Task: estimate the GGA-PBEsol result for AgCdAlTe3 (space group Cm) (+1.6% biaxial strain in the (001) plane).
Answer: computed band gap 0.43 eV

Task: estimate the rVV10 result for monoclinic stannous selenide (SnSe) (space group P2<sub>1</sub>/m, monoclinic) (-3% uniaxial strain along [100]).
Answer: electron effective mass 0.21 m_e

Task: estimate the MACE-MPA-0 (machine-learned potential) result for tetragonal CuGa<sub>2</sub>PS<sub>2</sub> (space group I-4m2, tetragonal).
Answer: elastic constant C44 41.22 GPa, Poisson's ratio (Hill average) 0.311, longitudinal speed of sound in a polycrystal 5.231 km/s, transverse speed of sound in a polycrystal 2.741 km/s and elastic Debye temperature 337.1 K

Task: estimate the r²SCAN result for C14 TaCo<sub>2</sub> (space group P6<sub>3</sub>/mmc, hexagonal) (+0.5% biaxial strain in the (0001) plane).
Answer: strain normal to the (0001) plane -0.365 %